Simulation summary

With LDA, we obtain for baddeleyite-type (P21/c) Hf0.5Zr0.5O2 with 3.12% of O sites left empty and no charge compensation of the vacancies (Hf16Zr16O62 SQS supercell, one configuration, matched to the polar phase's (111) plane at 0% biaxial strain, own lowest-energy orientation) (remark: not checked against measurements; the monoclinic phase is strongly distorted) a film energy relative to the polar orthorhombic phase (Pca2_1) film of 65.4 meV per formula unit.

With r2SCAN on r2SCAN+rVV10 geometries, we obtain for an unsupported ultrathin film of rutile-phase SnO2 (P42/mnm) consisting of 6 cation planes parallel to (110) (p(2×1), clean surfaces, 2 substitutional Ga at Sn sites with 1 O vacancy per 43 Å² cell, dopants in the middle of the film) (remark: not checked against measurements) a solution energy (taking up β-Ga2O3 and giving off rutile SnO2) of 0.857 eV per Ga and an unsigned change in vacuum-level step relative to the undoped film of 0.05 eV.

With dielectric-dependent range-separated hybrid r2SCAN, we obtain for Ti adatom on free-standing monolayer TiS3 a most positive stable charge state of 2 e and a lowest accessible stable charge state q of 0.00 e.

Calculations on the C-Cd pair (C(P)–Cd(In)) in zincblende InP (charge -1, spin 1/2, about C3v symmetry, nucleus: C with 3 In at 2.23 Å, part of the defect and with the most spin) with DD-PBE0 on HSE06 geometries yield an isotropic ¹³C hyperfine coupling constant of 62.0 MHz, a dipolar ¹³C hyperfine coupling constant T (A∥ = a_iso + 2T) of 48.5 MHz and a ∫(ρ↑ − ρ↓) dV over the atom's Voronoi cell of 0.623 electrons.